Simulation summary

According to HSE06, AsBiCu₆S₈ [F-43m] has a calculated electronic band gap of 0.00 eV.